DFT results

Mn2ReFeB4 (Pm, No. 6) by DFT-PBEsol => energy of mixing from Mn3FeB4 and Re3FeB4 in the Pm structure -2.426 meV/atom, Poisson's ratio (Hill average) 0.268, longitudinal speed of sound in a polycrystal 7.347 km/s, transverse speed of sound in a polycrystal 4.138 km/s, elastic Debye temperature 670.9 K